Calculated properties

We ran PBEsol on a thin (001)-oriented layer of NbNi<sub>2</sub> (≈11-Å-thick layer with the outermost Nb substituted by Ti, indices in the ordered crystal's lattice basis) and found that its work function Φ is 4.50 eV.
We ran HSE06 on a (101) slab of tetragonal Fe<sub>5</sub>CoNi<sub>4</sub> [P4/m, No. 83] (d<sub>slab</sub> = 8.9 Å) and found that its work function Φ is 3.88 eV.
When a thin (110)-oriented layer of MoO<sub>2</sub> (molybdenum(IV) oxide) (~10 Å thick, outermost O replaced by S) is calculated with PBEsol, the work function Φ is 5.00 eV.
When a (010) slab of orthorhombic VPd<sub>5</sub> [Cmmm, No. 65] (d<sub>slab</sub> = 11.4 Å) is calculated with PBEsol, the work function Φ is 4.75 eV.